r²SCAN run on BiNi₂Sc₂ [P4/mbm] finished: number of 3d electrons per scandium atom in filled states = 2.0, centroid of the occupied Sc 3d PDOS (EF = 0) = -2.11 eV, number of 3d electrons per nickel atom in filled states = 8.9, centroid of the occupied Ni 3d PDOS (EF = 0) = -1.85 eV, number of 6s electrons per bismuth atom in filled states = 1.7, centroid of the occupied Bi 6s PDOS (EF = 0) = -11.76 eV
r²SCAN run on RuHoGe [Pnma] finished: shear modulus of elasticity = 52.4 GPa, tensile modulus = 139 GPa, Poisson ratio (ν) = 0.33, crystallographic density Dx = 10.2 g/cm^3, bulk modulus = 136 GPa, universal anisotropy index A^U = 0.34
r2SCAN+rVV10 run on C7H5MgNO5 [P21/c] finished: electron band mass = 7.60 m_0
r²SCAN run on Zn₂PtPd₉ [P4/mmm] finished: N(EF) = 1.22 per eV per atom